First-principles data

Q: What does r²SCAN+rVV10 give for an I atom (bonded to 3 W of the surface) of reacted EtI (split into C2H5 (on W) and I (on W)) on bare W(110) slab (adsorbed at an areal density of 0.88/nm²) (remark: other products may be lower)?
A: The shortest I–W bond length to the surface is 2.81 Å, the longest adsorbate–surface I–W bond is 2.88 Å and the height z (z = 0 at the top heavy atom of the adsorbate-free surface) is 2.3 Å.